First-principles data

compound & symmetry & method & result \\
\hline
Cs3Pu3SbSe8 & No. 166 & r²SCAN+rVV10 & m(Pu) 4.62 μB \\
Fe2Pt8Zn & C2/m & DFT (r2SCAN) & m(Fe) 3.44 μB \\